formula, symmetry, system, method, remark, result
MgZr2C, P63/mmc, "(10-10) surface, ending in Mg (out of MgZr2) over 2 Zr (out of MgZr2) and 2 C", r²SCAN, -, outward relaxation of surface Mg atoms relative to the slab center -0.49 Å
pyrochlore Bi2O7Pt2, -, "C atom occupying an O lattice site, site 48f at 0.42 0.12 0.12", r2SCAN with HSE06 band edges, further charges may be stable, no. of unpaired e⁻ (charge 0) 0.00; no. of unpaired e⁻ (charge -1) 1
orthorhombic B4S7Sr, Pmn21, "(100) surface plane, SrS-terminated, with BS2 beneath and, on the other side, BS2-terminated, with S beneath", r²SCAN, -, averaged surface energy E_surf 0.56 J/m²; filled surface-state level above Ev 0.24 eV; lowest empty surface level below the bottom of the conduction band 1.39 eV; mean surface stress (fxx + fyy)/2 (tension positive) 0.5 N/m
orthorhombic Cu6Sc5Ti, Immm, "neutral Ti vacancy defect, Ti-rich", r²SCAN, ends as Cu on Ti's site beside a vacancy of Cu, defect formation enthalpy ΔHf 1.33 eV